Task: estimate the harmonic transition-state theory on RPBE//rev-vdW-DF2 result for the splitting of adsorbed N2 into 2 adsorbed nitrogen atoms on the iridium (111) surface carrying 3.9 NH species per square nanometer (cell cross-section 1.03 nm^2) (remark: the barrier may be far too high, as the path may not begin at the reactant's lowest pose; counts from the reactant's rearranged layer; the top may be too high, as its layer is in a higher form than the reactant's; the search may have missed a lower arrangement of the layer).
Answer: log10 of the reaction probability per collision from the gas (300 °C, if the layer doesn't block it) -31.0

Task: estimate the r²SCAN+rVV10//rev-vdW-DF2 result for the reaction W((CH3)3CN)(N(CH3)2)* → W((CH3)3CN)* + N(CH3)2* on W(110) (remark: this method puts whole depositions too far uphill; a bond is so stretched that an adsorbate may be little more than its pieces; a ligand is bound by another atom than usual).
Answer: reaction energy (each species adsorbed separately) 0.09 eV

Q: What does ωB97M-V//r²SCAN+rVV10 give for the reaction Zr(PMe3)* + 4 F* → Zr vacancy + ZrF4(PMe3)(g) at a top Zr atom (originally bonded to 6 F) on ZrF4(100) in the β phase (1.54 nm^2 surface supercell) (remark: not checked against measurements)?
A: The desorption energy of the etch product is 4.23 eV.

Task: estimate the r²SCAN+rVV10 result for the reaction Ni* + 2 Cl* + 2 CNCH3(g) → Ni vacancy + NiCl2(CNCH3)2(g) at a top Ni atom (originally bonded to 5 Cl) on (10-14) facet of NiCl2 (1.44 nm^2 surface supercell) (remark: not checked against measurements; another spin state is close in energy).
Answer: overall reaction energy per atom removed 0.59 eV

Task: estimate the HSE06 result for F_i in cubic cadmium sulphide [F-43m, #216] (remark: a lower state may be missing; this method missed its lab check).
Answer: transition level above valence band (+1/-1) 0.51 eV and transition level below conduction band (+1/-1) 1.60 eV

Q: What does LDA give for TiO2 (rutile phase, 8-f.u. supercell, 6 Ti replaced with Hf) (single quasi-random configuration, monoclinic Cm, ideal rutile axes a ≤ b, monodomain at 0 K, cell clamped at its zero-stress dimensions) (remark: the same calculation in r2SCAN+rVV10 missed its lab check; the cell is polar, so this may be a frozen ferroelectric's response; undoped rutile TiO2 comes out much too soft)?
A: The mean static permittivity is 39.5, the static permittivity along a is 40.4, the static permittivity along b is 40.4 and the static permittivity along c is 37.6.

Task: estimate the LAK on r²SCAN geometries result for an In atom (bonded to 5 O; 2.53 Å from the defect) at interstitial H (charge +1; as a hydroxyl; nearest metals Zn at 2.3 Å, In at 2.5 Å, Zn at 2.8 Å, In at 2.9 Å and Zn at 3.1 Å) in melt-quenched amorphous InGaZnO4 (quench rate 270 K/ps) (remark: such values missed their lab check, which had only other elements; a learned potential made the glass).
Answer: quadrupole coupling C_Q of ¹¹⁵In 156 MHz

Task: estimate the HISS result for the Y_Al–V_Al center in aluminum nitride (AlN) (total spin moment of 2 μB in the -1 charge state and 1 μB in the -2 charge state, with a metastable structure in the -2 charge state).
Answer: mass-weighted displacement ΔQ between the charge states (-1/-2) 1.71 amu^½ Å and largest displacement of an atom between the charge states (-1/-2) 0.28 Å

Task: estimate the rev-vdW-DF2 with HSE06 band edges result for P on Se's site in 2H-WSe2 [P63/mmc] (with the pure elements as reservoirs) (remark: not checked against measurements).
Answer: formation energy with Fermi level in mid gap 0.77 eV and most stable charge with Fermi level in mid gap -1 e

Task: estimate the ωB97M-V/C-PCM//B3LYP-D4 result for aqueous-phase scission of the tin–oxygen bond in Sn(OH)3-OSn(OH)3 (a molecular model for SnO2) by the F⁻ ion (1 further explicit water, etchant at 1 mol/L, a path on which the metal first binds the new group) (remark: this method missed its lab check; the change with temperature is unreliable; the metal has fewer neighbors than in many solids, so may react far more easily than its film; the metal may hold too few waters; with so few waters the separated reactants lie too high, so the etchant seems too reactive; ωB97M-V's barriers on metals are below measured ones; forms with a further bridge, which can be much lower, were left out).
Answer: log10 of the Eyring rate per bond in s⁻¹ (80 °C, 1 mol/L of etchant) 1.6

Task: estimate the r2SCAN result for the N_Si–V_Si center in silicon (Si) (charge +1, C3v symmetry, local vibrational mode: the only one, 2-fold degenerate).
Answer: share of the mode's kinetic energy (on the defect's N) 0.79, share of the mode's kinetic energy (on a Si 1.84 Å from the defect's N, the highest in share of 3 such) 0.07, share of the mode's kinetic energy (on a Si 1.84 Å from the defect's N, the 2nd highest in share of 3 such) 0.07 and share of the mode's kinetic energy (on a Si 1.84 Å from the defect's N, the 3rd highest in share of 3 such) 0.07

Q: What does PBE0-D3(BJ)/SMD//B3LYP-D4 give for Si-N bond breaking by H2O (aqueous, Si3N4 cluster model Si(NH2)2F-NHSiH3) (1 further explicit water, in pure water, an alternative to the lowest path found, associative path) (remark: this method missed its lab check; ωB97M-V's Si-N barriers are far below those from measured etch rates)?
A: The Gibbs energy barrier at 25 °C (largest rise from the reactants or any minimum reached first) is 67.0 kJ/mol.

Q: What does r²SCAN+rVV10 give for the reaction N (adatom) + Ge (top layer) → N (top layer) + Ge (adatom) (an adatom's exchange into the top layer) on clean Ge(001)-2×1 (2.56 nm² cell)?
A: The zero-point correction to the activation barrier (from an intermediate) is -0.03 eV and the zero-point correction to the reaction energy is 0.00 eV.

Task: estimate the r2SCAN result for the F-for-O substitution in amorphous In-Zn oxide with 1 In to every 5 Zn (O site with bond lengths of 2.00, 2.11 Å (O–Zn) and 2.15, 2.21 Å (O–In) before defect formation, ε_F at the CBM, μ = ½E(F2) and ½E(O2)) (remark: a learned potential made the glass; not checked against measurements; one site in one model).
Answer: formation energy (charge +1) -1.71 eV

Task: estimate the ωB97M-V//ωB97X-D3(BJ) result for the gas-phase dissociation HfCl3(OiPr)⁺ → HfCl2(OiPr) + Cl⁺ (remark: not checked against measurements).
Answer: dissociation energy at 0 K 8.19 eV

Task: estimate the CCSD(T)//ωB97X-D3(BJ) result for the gas-phase dissociative electron attachment e⁻ + RuI2(CO)2 → RuI(CO)2⁻ + I (remark: not checked against measurements).
Answer: thermochemical threshold energy at 0 K -0.89 eV